crystal & symmetry & theory & remark & highest optical phonon frequency at Γ [cm⁻¹] \\
\hline
Ti$_{2}$MnF$_{9}$ & P-3m1, No. 164 & PBEsol & without LO-TO splitting & 655 \\
Sr2CdZnO2Se2 & P3m1 & MACE-MPA-0 (machine-learned potential) & without LO-TO splitting & 546 \\
Mn$_{5}$Ni & P-62m, No. 189 & MEAM (force field) & without LO-TO splitting & 239 \\
K5CoSeO2 & P4/mmm & MACE-MPA-0 (machine-learned potential) & without LO-TO splitting & 658 \\